Simulation summary

At the r2SCAN+rVV10 level, tetragonal Ti₈NiZn₃ in P4/mmm, no. 123 shows a density of states within about 0.4 eV of the Fermi energy of 0.786 states/eV per atom.
At the GW (G₀W₀@PBE) level, trigonal SrNiTeO₆ in P312, no. 149 shows a calculated energy band gap of 2.64 eV.